Calculated properties

| compound | case | functional | remark | result |
|---|---|---|---|---|
| monoclinic hafnium oxide | Sn replacing Hf, total magnetic moment 1 μB for q = -1 and 0 μB for q = -2 | DD-r2SCAN | one charge is never the lowest (negative U); such barriers missed their lab check, and real ones can be far lower | classical capture barrier from the configuration-coordinate curves (electron capture at charge -1) 0.08 eV; Marcus capture barrier (electron capture at charge -1) 0.05 eV |
| gaseous Pd(CO)3 | name: tricarbonylpalladium | ωB97X-D3(BJ) | - | Hirshfeld charge on the Pd atom 0.34 e; Hirshfeld charge on each carbonyl ligand -0.11 e |
| Si–Cl bond-breaking reaction in water between HF and the Si(SiH$_{3}$)$_{3}$–Cl cluster model of halogen-etched Si | 3 extra explicit H2O, [etchant] = 1 M, associative pathway | DLPNO-CCSD(T)/CBS//B3LYP-D4 plus ωB97M-V/SMD solvation | this method missed its lab check | Gibbs energy of the reactant complex relative to the separated reactants (25 °C) 31.9 kJ/mol; Gibbs energy of the first transition state relative to the separated reactants (Si-F forms, 25 °C) 42.1 kJ/mol; Gibbs energy of the intermediate relative to the separated reactants (adduct, 25 °C) 30.9 kJ/mol; Gibbs energy of the product complex relative to the separated reactants (25 °C) 8.1 kJ/mol |
| the gas-phase dissociative ionization e⁻ + BH3(SMe2) → BH3⁺ + Me2S + 2 e⁻ | - | r2SCAN-D4//ωB97X-D3(BJ) | not checked against measurements | thermochemical threshold energy at 0 K 12.93 eV |
| SiCl$_{4}$ on GaN(0001) carrying Cl at a 3:4 ratio to the top Ga atoms | undissociated, 0.95 molecules/nm² | ωB97M-V//r2SCAN+rVV10 | not checked against measurements; the slab has an unscreened polarization field; a bond of the surface opens | adsorption energy (negative if bound) -0.41 eV |
| α-cristobalite SiO$_{2}$(101) with a single-silanol density of 4.9 nm⁻² | band of the bend of OH bonded to Mo and Si (one mode per cell) at the reacting site after the step Mo(CO)6 → Mo(CO)5* + CO, 1.6 nm² per periodic cell | r2SCAN+rVV10 | such values missed their lab check in r2SCAN+rVV10; the product may have lower forms | harmonic wavenumber 1129 cm-1; harmonic wavenumber with D in place of H 834 cm-1 |
| loss of Cl⁺ from gas-phase Si$_{2}$HCl$_{5}$⁺ leaving neutral SiHCl$_{2}$SiCl$_{2}$ | parent molecule: pentachlorodisilane | ωB97M-V//ωB97X-D3(BJ) | not checked against measurements | dissociation energy at 0 K 7.92 eV |
| bare bixbyite In2O3(111) | reaction Hf(NMe2)4 → Hf(NMe2)3* + NMe2* (dissociative adsorption), in-plane supercell area 1.78 nm² | r2SCAN+rVV10 | the saddle covers only a later part of the step | zero-point correction to the activation barrier (from the adsorbed state) -0.02 eV; zero-point correction to the transition-state energy (relative to the separated reactants) -0.02 eV |